Calculated properties

CsSb2I5Cl2 in Fmm2 by r2SCAN+rVV10 => calculated band gap Eg 1.10 eV